{"formula": "tetragonal Zr₃GeO₈", "sg": "#121", "case": "rhenium substitutional on germanium (Re_Ge), site fraction 1/4", "xc": "r2SCAN", "net spin moment of the cell [μB]": 1}
{"formula": "monoclinic Fr₂Zn₂Te₃ (010) surface", "sg": "#12", "case": "6.7 Å slab", "xc": "r2SCAN+D3(BJ)", "remark": "doubtful: the cell's symmetry or starting geometry may have kept it from a lower structure", "surface energy [J/m2]": 0.25}
{"formula": "PtAg3", "case": "(010) film, about 8 Å thick ({110} on the underlying cubic axes), with Cd for the outermost Ag", "xc": "r2SCAN", "work function [eV]": 4.02}
{"formula": "AuCu7Sn8", "sg": "P2/m", "xc": "SOGGA", "density of states within about 0.4 eV of the Fermi level [states/eV per atom]": 0.336}
{"formula": "Ba3YHf2O9", "sg": "P-3m1", "case": "neutral Hf vacancy, 30-atom cell", "xc": "r2SCAN", "density of states within about 0.4 eV of the Fermi level [states/eV per atom]": 0.992}
{"formula": "2H-tantalum disulfide", "case": "cadmium substitutional on tantalum (Cd_Ta), site fraction 1/8", "xc": "optB88-vdW", "remark": "doubtful: the cells may differ in a second way, such as a distortion that only some of them made, so their differences needn't come from the stated change", "density of states within about 0.4 eV of the Fermi level [states/eV per atom]": 0.569}
{"formula": "SrGe₂I₆", "case": "neutral iodine vacancy (V_I) (next to 1 Ge and 2 Sr) in a sheet, 27-atom supercell", "xc": "PBEsol", "net spin moment of the cell [μB]": 1, "largest spin moment on one atom [μB]": 0.140}
{"formula": "monoclinic Ti₅VC₂N₄", "sg": "#8", "case": "tungsten substitutional on titanium (W_Ti) (site 4 of 5), site fraction 1/15", "xc": "mBEEF", "remark": "doubtful: it includes the strain energy of another functional's geometry", "substitution energy [eV]": 4.00}